According to PBEsol, BaTaO3 (Pm-3m, cubic) (plane: (0 0 1), along: 1 0 0) has an ideal shear strength of 27.9 GPa and a shear strain at maximum shear stress of 35 %.